[optB88-vdW//rev-vdW-DF2] the reaction CuO(acac)* → Cu(acac)* + O* on Cu(111), acac: acetylacetonate (remark: the same calculation in rev-vdW-DF2 missed its lab check; the saddle has no imaginary mode on a rigid slab): activation barrier relative to the adsorbed reactant = 0.43 eV